Computed values

| crystal | symmetry | case | theory | net atomic charge from Bader analysis for one Zr atom 4.2 Å from the center of the defect [e] | net atomic charge from Bader analysis for one Zr atom 4.7 Å from the center of the defect [e] |
|---|---|---|---|---|---|
| monoclinic ZrO2 | P21/c | Ti on Zr's site next to Y on Zr's site, charge -1 | r2SCAN | 2.65 | 2.65 |